Simulation summary

We ran DFT (r2SCAN) on the Ti₂Pd₂InBi(001) surface (space group I4̄2d) (outermost layer a half-occupied layer of Pd, subsurface Ti₂InBi) and found that its surface energy per unit area is 1.50 J m-2.